Calculated properties

## bare Cu(111), reaction [C3H7O]* + Ru(EtCp)2 → EtCp* + [C3H7O]Ru(EtCp) (Ru(EtCp)2 = bis(ethylcyclopentadienyl)ruthenium) at a full inhibitor layer of isopropanol (bound by iPrOH → C3H7O* + ½ H2; 3.4 per nm²), 1.48 nm² cell
r2SCAN+rVV10 results
remark: not checked against measurements; a lower path may exist; an inhibitor lifts off the surface, over an unknown barrier; from a constrained structure, not a true saddle; includes a rearrangement of the surface; the products lie above the transition state; the top may be a constrained point on the way into the layer
energy of the transition state with respect to the separated reactants: 1.90 eV

## amorphous HfO<sub>2</sub> with 6.7 OH per 100 Å² of surface, reaction [C6H5N]H* + Y(MeCp)3 → [C6H5N]Y(MeCp)2* + MeCpH (Y(MeCp)3 = tris(methylcyclopentadienyl)yttrium) at a full inhibitor layer of aniline (bound by aniline + OH* → C6H6N* + H2O; 4.2 per nm²), supercell area of 1.19 nm²
rev-vdW-DF2//r2SCAN+rVV10 results
remark: not checked against measurements; from a constrained structure, not a true saddle; one patch of a glass that a learned potential made
energy of the transition state with respect to the separated reactants: 3.09 eV
energy barrier with respect to the adsorbed state: 3.86 eV

## Ru(0001)-(2×2)-O (0.25 ML, hcp sites), reaction HfCl4 → HfCl3* + Cl* at a full inhibitor layer of butanethiol (bound by BuSH → C4H9S* + ½ H2; 5.7 per nm²), less one molecule per cell,, supercell area of 1.76 nm²
optB88-vdW//r2SCAN+rVV10 results
remark: not checked against measurements; from a constrained structure, not a true saddle; the inhibitors move aside, over an unknown barrier; the reference layer relaxed to a lower form; the top may be a constrained point on the way into the layer
energy of the transition state with respect to the separated reactants: 0.31 eV
E<sub>TS</sub>(inhibited) − E<sub>TS</sub>(uninhibited), each at its best site: 2.22 eV

## α-cristobalite SiO<sub>2</sub>(101) surface with a single-silanol density of 4.9 nm⁻², reaction O-[C3H9Si]* + HfCl4 → O-HfCl3* + [C3H9Si]Cl at a full inhibitor layer of (dimethylamino)trimethylsilane (bound by SiMe3(NMe2) + H* → SiC3H9* + C2H7N; 2.5 per nm²), supercell area of 1.63 nm²
ωB97M-V//r2SCAN+rVV10 results
remark: not checked against measurements
energy of the transition state with respect to the separated reactants: 0.84 eV
energy of the separated products relative to the separated reactants: -0.35 eV

## clean TiN(100) surface, reaction Mo(cht)(CO)3 → C10H7MoO3* + H* (by C-H scission, on the surface's metal atoms; Mo(cht)(CO)3 = tricarbonyl(cycloheptatriene)molybdenum) at a full inhibitor layer of 3-hexyne (bound by hexyne → C6H9* + ½ H2; 2.8 per nm²), supercell area of 1.78 nm²
rev-vdW-DF2//r2SCAN+rVV10 results
remark: not checked against measurements
energy of the transition state with respect to the separated reactants: 2.04 eV
energy barrier with respect to the adsorbed state: 2.50 eV
E<sub>TS</sub>(inhibited) − E<sub>TS</sub>(uninhibited), each at its best site: 2.20 eV

## bare W(110) slab, reaction HfCp(NMe2)3 → Hf(C5H5)(NMe2)2* + NMe2* (HfCp(NMe2)3 = (cyclopentadienyl)tris(dimethylamido)hafnium) at a full inhibitor layer of butyltrihydroxysilane (bound by Si(nBu)(OH)3 → SiC4H11O3* + ½ H2; 5.4 per nm²), supercell area of 1.48 nm²
rev-vdW-DF2//r2SCAN+rVV10 results
remark: not checked against measurements; a surface atom is drawn up, over an unknown barrier; from a constrained structure, not a true saddle
energy of the transition state with respect to the separated reactants: 10.29 eV
energy barrier with respect to the adsorbed state: 10.76 eV
E<sub>TS</sub>(inhibited) − E<sub>TS</sub>(uninhibited), each at its best site: 12.67 eV

## a-Si<sub>3</sub>N<sub>4</sub> with 4.3 NH<sub>2</sub>/nm² and 4.3 NH/nm², reaction [C2H4S2]H* + Hf(NMe2)4 → [C2H4S2]Hf(NMe2)3* + HNMe2 (Hf(NMe2)4 = tetrakis(dimethylamido)hafnium) at a full inhibitor layer of 1,2-ethanedithiol (bound by ethanedithiol + NH2* → C2H5S2* + NH3; 3.4 per nm²), less one molecule per cell,, supercell area of 1.16 nm²
optB88-vdW//r2SCAN+rVV10 results
remark: not checked against measurements; its edge-sharing tetrahedra may be unusually reactive; one patch of a glass that a learned potential made; the reference layer relaxed to a lower form; the slab has a lower form
energy of the transition state with respect to the separated reactants: -0.90 eV
energy barrier with respect to the adsorbed state: 0.27 eV
energy of the adsorbed products relative to the separated reactants: -1.77 eV
energy of the separated products relative to the separated reactants: -1.20 eV